GGA-PBEsol predicts that rhombohedral ordered PbS0.5Te0.5 (R-3m) (-0.5% biaxial strain in the (11-20) plane) has a strain component in the direction normal to (11-20) of 0.388 %.
GGA-PBE gives rhombohedral HfZnO3 (R3c) (-1% biaxial strain in the (11-20) plane) a strain component in the direction normal to (11-20) of 0.818 %.
GGA-PBEsol predicts that rhombohedral ordered NiGe0.25Si0.75 (R3) (-1% biaxial strain in the (11-20) plane) has a strain component in the direction normal to (11-20) of 1.093 %.
GGA-PBEsol gives trigonal MoZrN2 (P-3m1) (-1.5% biaxial strain in the (11-20) plane) a strain component in the direction normal to (11-20) of 1.201 %.
LDA predicts that hexagonal PbInTi6 (P-6m2) (-1% biaxial strain in the (11-20) plane) has a strain component in the direction normal to (11-20) of 1.241 %.
GGA-PBEsol gives ferroelectric LiNbO3 (R3c) (-3% biaxial strain in the (11-20) plane) a strain component in the direction normal to (11-20) of 2.012 %.
GGA-PBEsol gives moissanite-6H (SiC) (-2.4% biaxial strain in the (11-20) plane) a strain component in the direction normal to (11-20) of 1.009 %.
GGA-PBEsol predicts that rhombohedral GeTe (-0.8% biaxial strain in the (11-20) plane) has a strain component in the direction normal to (11-20) of 0.358 %.
r²SCAN predicts that rhombohedral Al2Li3 (R-3m) (+1.2% biaxial strain in the (11-20) plane) has a strain component in the direction normal to (11-20) of -0.083 %.
GGA-PBEsol gives WMoN2 (P-3m1) (-2% biaxial strain in the (11-20) plane) a strain component in the direction normal to (11-20) of 1.672 %.
GGA-PBEsol gives rhombohedral AlGa3P3As (R3m) (-1.5% biaxial strain in the (11-20) plane) a strain component in the direction normal to (11-20) of 0.916 %.
GGA-PBEsol gives beta-NaS (P63/mmc) (+3% biaxial strain in the (11-20) plane) a strain component in the direction normal to (11-20) of -1.866 %.
GGA-PBEsol gives Ga6SbAs5 (P3m1) (+4.5% biaxial strain in the (11-20) plane) a strain component in the direction normal to (11-20) of -2.264 %.
GGA-PBEsol gives InTlS2-III (-1% biaxial strain in the (11-20) plane) a strain component in the direction normal to (11-20) of 0.895 %.
GGA-PBE predicts that ZrWMo2N4 (P-3m1) (-1% biaxial strain in the (11-20) plane) has a strain component in the direction normal to (11-20) of 0.761 %.
GGA-PBEsol gives SiO2 (P6422) (-3.6% biaxial strain in the (11-20) plane) a strain component in the direction normal to (11-20) of 3.818 %.
GGA-PBE gives rhombohedral InAlPAs (R3m) (+1.6% biaxial strain in the (11-20) plane) a strain component in the direction normal to (11-20) of -0.927 %.
GGA-PBEsol predicts that rhombohedral SnCdO3 (R32) (-1.6% biaxial strain in the (11-20) plane) has a strain component in the direction normal to (11-20) of 1.661 %.
GGA-PBE gives shandite SnInCo3S2 (+1.5% biaxial strain in the (11-20) plane) a strain component in the direction normal to (11-20) of -0.803 %.
GGA-PBEsol gives hexagonal Re3N (P-6m2) (+1% biaxial strain in the (11-20) plane) a strain component in the direction normal to (11-20) of -0.736 %.
GGA-PBE predicts that trigonal Ge5Si (P3m1) (+2.25% biaxial strain in the (11-20) plane) has a strain component in the direction normal to (11-20) of -0.836 %.
GGA-PBEsol gives rhombohedral HfC (R3m) (-1.2% biaxial strain in the (11-20) plane) a strain component in the direction normal to (11-20) of 1.726 %.
GGA-PBEsol predicts that InGa3P4 (R3m) (+0.8% biaxial strain in the (11-20) plane) has a strain component in the direction normal to (11-20) of -0.461 %.
GGA-PBEsol gives trigonal ordered Sn0.125Si0.375Ge0.5 (P3m1) (+1% biaxial strain in the (11-20) plane) a strain component in the direction normal to (11-20) of -0.533 %.
GGA-PBE predicts that trigonal Al3PAs2 (P3m1) (+0.5% biaxial strain in the (11-20) plane) has a strain component in the direction normal to (11-20) of -0.287 %.
GGA-PBEsol gives InGaAs2 (P3m1) (+0.75% biaxial strain in the (11-20) plane) a strain component in the direction normal to (11-20) of -0.543 %.
GGA-PBEsol gives rhombohedral ordered AlP0.5Sb0.5 (R3m) (-0.8% biaxial strain in the (11-20) plane) a strain component in the direction normal to (11-20) of 0.540 %.
GGA-PBEsol predicts that trigonal CuRhCs4C4 (P-3m1) (+4.5% biaxial strain in the (11-20) plane) has a strain component in the direction normal to (11-20) of -3.188 %.
r²SCAN predicts that trigonal ordered Ga0.375Al0.625As (P3m1) (-2.4% biaxial strain in the (11-20) plane) has a strain component in the direction normal to (11-20) of 1.605 %.
GGA-PBE gives trigonal NiCo2Si6 (P-3m1) (+1.2% biaxial strain in the (11-20) plane) a strain component in the direction normal to (11-20) of -0.903 %.
GGA-PBEsol gives rhombohedral Al2InScO6 (R3) (+1% biaxial strain in the (11-20) plane) a strain component in the direction normal to (11-20) of -0.699 %.
r²SCAN predicts that hexagonal ordered Ta0.2Nb0.8N (P-6m2) (-2.4% biaxial strain in the (11-20) plane) has a strain component in the direction normal to (11-20) of 1.520 %.